Simulation summary

Crystal & Case & Method & Remark & ⁷¹Ga quadrupolar coupling constant C_Q [MHz] \\
\hline
amorphous GaZnO_x (Ga/Zn = 5/1) & Ga atom (bonded to 4 O at 1.82 to 1.92 Å) (the highest in coupling of 3 such), no defects, quench #6 & LAK on r2SCAN geometries & such values missed their lab check; a learned potential made the glass & 14.8 \\